formula & system & method & remark & thermodynamic threshold (T = 0 K) [eV] \\
\hline
the gas-phase dissociative ionization e⁻ + GeMe(NH2)2 → GeMe(NH2)⁺ + NH2 + 2 e⁻ & - & CCSD(T)//ωB97X-D3(BJ) & not checked against measurements & 10.10 \\
the gas-phase ion-pair formation e⁻ + Hf(NMe2)2(OEt) → Hf(NMe2)2⁺ + OEt⁻ + e⁻ & - & r²SCAN-D4//ωB97X-D3(BJ) & not checked against measurements & 9.07 \\
the gas-phase dissociative electron attachment e⁻ + TeCl(SH) → Te(SH)⁻ + Cl & - & PBE0-D3(BJ)//ωB97X-D3(BJ) & not checked against measurements & 0.66 \\
gas-phase dissociative ionization e⁻ + Ni(dmamp) → Ni + dmamp⁺ (rearranged) + 2 e⁻ & dmamp: 1-dimethylamino-2-methyl-2-propoxo & B2GP-PLYP-D3(BJ)//ωB97X-D3(BJ) & not checked against measurements; the double hybrid and the other functionals disagree; spin-contaminated; an electronic state is unsure & 7.31 \\